{"formula": "rutile SnO2", "sg": "P42/mnm", "case": "Ni on Sn's site, charge 0, atom: Sn with 6 O at 2.05 to 2.07 Å, 4.8 Å from the defect", "xc": "r2SCAN ΔSCF", "remark": "such values missed their lab check, which had only other elements", "Sn 3d binding energy shift with respect to the pristine bulk [eV]": -0.04, "Sn 3d initial-state CLS vs. defect-free bulk [eV]": -0.03, "final-state relaxation contribution to the Sn 3d BE shift from the perfect-lattice value [eV]": -0.01}
{"formula": "silicon", "case": "Ge–Sn defect pair (GeSi–SnSi), charge 0, atom: Sn with 3 Si at 2.53 Å and 1 Ge at 2.57 Å, part of the defect", "xc": "r2SCAN ΔSCF", "remark": "such values missed their lab check, which had only other elements; one k-point can split like atoms by about 0.3 eV", "ΔEB(Sn 3d) relative to Sn_Si (q = 0) [eV]": 0.00, "initial-state Sn 3d binding-energy shift with respect to the Sn_Si defect with charge 0 [eV]": 0.01, "final-state contribution to the Sn 3d core-level shift relative to Sn on the Si site in charge state 0 [eV]": -0.01}
{"formula": "zinc oxide", "case": "Sn–vacancy defect pair (SnZn–VZn), charge 0, atom: Sn with 5 O at 1.93 to 2.26 Å, part of the defect", "xc": "PBEsol ΔSCF on r2SCAN geometries", "remark": "such values missed their lab check, which had only other elements", "ΔEB(Sn 3d) relative to Sn_Zn (q = +2) [eV]": -1.13}
{"formula": "α-SnO", "sg": "P4/nmm", "case": "vacancy of O next to a vacancy of O, charge 0, atom: Sn with 2 O at 2.30 to 2.33 Å, 2.1 Å from the defect", "xc": "PBEsol ΔSCF on r2SCAN geometries", "remark": "such values missed their lab check, which had only other elements; less sure, as charge may have moved towards the hole", "Sn 3d binding energy shift with respect to the pristine bulk [eV]": -0.76}